Computed values

At the RPBE level, a threefold-coordinated N with a dangling bond (bonded to three Al) near the Al2O3/Al0.25Ga0.75N(0001) interface (1.1 Å into the Al0.25Ga0.75N from interface 2, the N face, (000-1), of Al0.25Ga0.75N against Al2O3, total charge 0, reaction: N-H + H′2 → N-H′ + HH′) (remark: one path at one site in one model; not checked against measurements) shows a forward barrier of 1.85 eV, a reverse barrier of 1.85 eV and a reaction energy (final less initial state) of 0.00 eV.
At the r²SCAN on r²SCAN+rVV10 geometries level, an O atom (bonded to H and C; donating an H bond to O) of intact adsorbed hexafluoroacetylacetone (enol) on clean (110)-oriented In0.5Ga0.5As surface (0.69 nm⁻² coverage) (remark: the alloy is an ordered stand-in) shows a Bader charge of O (ground state) of -1.24 e, a Bader charge of O (with the core hole, counting its charge) of -0.76 e and an adsorbate's gain of Bader electrons with the core hole (which overstates the charge transfer) of 0.37.
At the HSE06 at r²SCAN's lattice level, B on the Al site paired with S on the N site (BAl–SN) in wurtzite AlN [#186] (Cs geometry, charge q = -1) shows a mean distance from B to 3 N neighbours (for the defect's B, 72-site cell, one k-point) of 1.679 Å.
According to r2SCAN meta-GGA, the Ge_Cu-O_i pair in Cu [#225] (108-site supercell, pair distance 1.87 Å, no shared host neighbors, O coordinated to 5 Cu) has a shortest O-Cu distance of 2.01 Å.
At the r²SCAN+rVV10 level, Pca2₁ Hf0.5Zr0.5O2 with Y on 6.25% and W on 3.12% of the cation sites (no applied stress, random alloy modelled by one Zr15Hf14Y2WO64 SQS, single-domain, axis convention: 1 the longest axis, 3 parallel to P on the fluorite-referenced branch) (remark: not checked against measurements) shows a piezoelectric constant e33 of -1.58 C/m², a piezoelectric constant e31 of -1.81 C/m², a piezoelectric constant e32 of -1.70 C/m², a piezoelectric constant e15 of -0.25 C/m² and a piezoelectric constant e24 of 0.68 C/m².
At the r2SCAN meta-GGA level, F diffusion along the coincidence interface of Rh(111) with β-Si3N4(0001) (matched at 25:3 surface cells, rotated by 30°, Si3N4 strained by 2% and 2%) (remark: this method missed its lab check; an idealized interface; metastable, as the host can rebuild around the defect) shows a migration barrier of the interstitial F (along [-101]) of 1.76 eV and a migration barrier of the interstitial F (along [1-21]) of 1.76 eV.
At the HSE06 on r²SCAN geometries level, an O atom (bonded to 1 Ga and 2 Zn; 2.91 Å from the defect) at interstitial H (charge -1; as H on metal; nearest metals Zn at 1.7 Å, In at 2.0 Å, In at 2.8 Å, Zn at 3.1 Å and Ga at 3.4 Å) in In-Ga-Zn oxide (amorphous, 1:1:2 metal atomic ratio) (remark: such values missed their lab check; a learned potential made the glass; usually not the lowest form at this charge) shows a quadrupole coupling C_Q of ¹⁷O of 4.61 MHz.
At the rev-vdW-DF2 level, SiH3CH3(ads) → CH3(ads) + SiH3(ads) on TaSi2(10-12) (Si termination, F precoverage 15.7 nm⁻²) (slab area 1.53 × 10⁻¹⁴ cm² per cell) (remark: this method missed its lab check on clean surfaces' barriers; the layer has a lower arrangement that the search missed; the barrier may be too high, as the path starts above the reactants' lowest state; the surface itself rearranges; counts from the reactant's rearranged layer; the top may be too high, as its layer is in a higher form than the reactant's; the search may have missed a lower arrangement of the layer; may include a further rebuilding of the surface; the clean surface's value is doubtful) shows an energy of the transition state less that on the clean surface, both relative to the gas of 0.96 eV.